Simulation summary

a 6-atom zinc cluster adsorbed on the α-cristobalite SiO2(101) surface bearing 2.4 trimethylsiloxy and 2.4 OH groups per nm² (lowest-lying isomer found, unreacted with the support) was studied in HSE06+D3(BJ)//r2SCAN+rVV10 (remark: the same calculation in r2SCAN+rVV10 missed its lab check; may include a change of the surface itself; an atom lies within the surface), where its energy released per atom on forming the adsorbed cluster from free gas-phase atoms (positive if exothermic) equals 0.39 eV and its splitting energy into 4-atom + 2-atom adsorbed clusters equals 0.25 eV.
Within r2SCAN+rVV10, Sn_5 supported on β-Si3N4 (10-10) with 4.5 NH2 per nm² and 4.5 NH per nm² (lowest-lying isomer found, unreacted with the support) (remark: this method missed its lab check) is found to have an energy released per atom on forming the adsorbed cluster from free gas-phase atoms (positive if exothermic) of 2.79 eV and a splitting energy into 3-atom + 2-atom adsorbed clusters of 3.03 eV.